An arsenic dopant on a gallium site (AsGa) in alpha-gallium(III) oxide in #167 (charge +2, no free-carrier scattering, 1e20 defects/cm³, averaged over directions) was studied in PBEsol (partly with r2SCAN force constants) + T-matrix and Boltzmann transport (remark: the same calculation in r2SCAN missed its lab check on dopants that give free carriers; the defect's scattering is probably a little low), where its κ_lat at 300 K with the defect modeled as a pure force-constant perturbation equals 14.4 W/(m·K).

Si on Ge's site in diamond-cubic Ge in Fd-3m (neutral, 1e20 defects/cm³) was studied in r2SCAN + T-matrix and Boltzmann transport (remark: this method missed its lab check), where its phonon thermal conductivity at 300 K with mean free paths limited to 20 nm by boundary scattering equals 7.94 W/(m·K), its phonon thermal conductivity at 300 K with mean free paths limited to 100 nm by boundary scattering equals 17.2 W/(m·K) and its phonon thermal conductivity at 300 K with mean free paths limited to 1000 nm by boundary scattering equals 31.9 W/(m·K).

Within HSE06 (partly with r2SCAN force constants) + T-matrix and Boltzmann transport, a gold interstitial (Auᵢ) in c-silicon (charge +1, no free-carrier scattering) (remark: the same calculation in r2SCAN missed its lab check on dopants that give free carriers; rough, as it's largely extrapolated to long waves; from a small supercell, whose images affect the defect strongly; rough, as an atom is too loosely held to be harmonic) is found to have a κ_ph (T = 300 K, n_def = 1 × 10²¹ cm⁻³) of 11.7 W/(m·K).

Within r2SCAN + T-matrix and Boltzmann transport, a phosphorus dopant on an arsenic site (PAs) in zincblende gallium(III) arsenide (neutral) (remark: this method missed its lab check) is found to have a lattice thermal conductivity (LTC) with 1 × 10^17 defects/cm^3 at T = 300 K of 42.6 W/(m·K), a k_L (300 K, defect conc. 1e18 cm⁻³) of 42.5 W/(m·K), a κ_ph (T = 300 K, n_def = 1 × 10¹⁹ cm⁻³) of 41.9 W/(m·K), a 300 K lattice thermal conductivity at a defect density of 1E20 cm-3 of 37.3 W/(m·K) and a κ_ph (T = 300 K, n_def = 1 × 10²¹ cm⁻³) of 23.2 W/(m·K).

A carbon dopant on a nitrogen site (CN) in w-aluminum nitride (neutral, 1 unpaired electron, 1e20 defects/cm³, averaged over directions) was studied in HSE06 (partly with r2SCAN force constants) + T-matrix and Boltzmann transport (remark: the same calculation in r2SCAN missed its lab check; leaves out scattering by the defect's spin or reorientation; from a small supercell, whose images affect the defect strongly), where its κ_lat at 300 K with the defects modeled as pure mass disorder equals 339 W/(m·K) and its κ_lat at 300 K with the defect modeled as a pure force-constant perturbation equals 150 W/(m·K).

Y on Si's site in 4H-SiC in P63mc (4H polytype, quasi-cubic (k) Si site, charge -1, no free-carrier scattering, 1e20 defects/cm³, averaged over directions) was studied in r2SCAN + T-matrix and Boltzmann transport (remark: this method missed its lab check on dopants that give free carriers), where its κ_lat at 300 K with the defects modeled as pure mass disorder equals 201 W/(m·K).

A cobalt interstitial (Coᵢ) in carbon (C) in #227 (charge -1, no free-carrier scattering, 1e20 defects/cm³) was studied in HSE06 (partly with r2SCAN force constants) + T-matrix and Boltzmann transport (remark: the same calculation in r2SCAN missed its lab check on dopants that give free carriers; from a small supercell, whose images affect the defect strongly), where its phonon thermal conductivity at 300 K with mean free paths limited to 20 nm by boundary scattering equals 57.2 W/(m·K), its phonon thermal conductivity at 300 K with mean free paths limited to 100 nm by boundary scattering equals 133 W/(m·K) and its phonon thermal conductivity at 300 K with mean free paths limited to 1000 nm by boundary scattering equals 217 W/(m·K).

Within r2SCAN + T-matrix and Boltzmann transport, a lithium dopant on a zinc site (LiZn) in indium gallium zinc oxide (ZnInGaO₄) in #160 (ordered model, charge -1, no free-carrier scattering, averaged over directions) (remark: this method missed its lab check on dopants that give free carriers; the defect's scattering is probably a little low; the real, disordered material conducts heat much less well) is found to have a lattice thermal conductivity (LTC) with 1 × 10^17 defects/cm^3 at T = 300 K of 24.8 W/(m·K), a k_L (300 K, defect conc. 1e18 cm⁻³) of 24.7 W/(m·K), a κ_ph (T = 300 K, n_def = 1 × 10¹⁹ cm⁻³) of 24.4 W/(m·K), a 300 K lattice thermal conductivity at a defect density of 1E20 cm-3 of 22.3 W/(m·K) and a κ_ph (T = 300 K, n_def = 1 × 10²¹ cm⁻³) of 15.7 W/(m·K).